compound & symmetry & case & method & result \\
\hline
MnFeAlGaF$_{10}$ & Cm & - & PBE & mean distance from Ga to its 6 nearest neighbours 1.900 Å; mean distance from Al to its 6 nearest neighbours 1.834 Å \\
NaCl-type CrTe(001) slab & - & 11.4 Å film & r²SCAN+rVV10 & net magnetic moment 2.00 μB per atom \\
rock-salt HfC & Fm-3m & (110) surface, 8.1 Å film & LDA & density of states within about 0.2 eV of the Fermi level 0.438 states/eV per atom \\
In$_{3}$GaP$_{4}$(11$\bar{2}$0) slab & R3m & 6.1 Å film & PBEsol & surface energy 0.73 J/m² \\
wurtzite BAs & P6$_{3}$mc & under -2% of biaxial strain in the (0001) plane & PBE & lattice constant a 3.321 Å; lattice constant c 5.623 Å \\
TaMoSe$_{4}$ & Cm & atomically thin sheet, 2 layers & LDA & calculated band gap 0.00 eV \\
GaAl$_{2}$P$_{2}$As(010) slab & Imm2 & 17.8 Å film & PET-MAD-S 1.6 (machine-learned potential) & surface energy 1.03 J/m² \\
CoAgCu$_{3}$(010) slab & Imm2 & 7.2 Å film & revPBE & density of states within about 0.2 eV of the Fermi level 0.830 states/eV per atom; spin polarisation near the Fermi level -66.40 %; largest spin moment on one atom 1.856 μB \\
Li$_{2}$TaNbO$_{6}$ & Amm2 & - & PBE & formation energy -2.52 eV per atom \\
SrHBr & P4/nmm & neutral H vacancy, 24-atom cell & r2SCAN & net spin moment of the cell 0.999 μB; largest spin moment on one atom 0.046 μB \\
TiNiSi$_{2}$ & Pmn2$_{1}$ & - & PBE & formation energy -0.55 eV per atom \\
W$_{2}$MoN$_{3}$ & Cm & - & PBE & density of states within about 0.2 eV of the Fermi level 0.525 states/eV per atom; shear modulus (Hill average) 159.5 GPa; Young's modulus (Hill average) 417.0 GPa; Poisson's ratio (Hill average) 0.307; longitudinal speed of sound in a polycrystal 6.493 km/s; transverse speed of sound in a polycrystal 3.426 km/s \\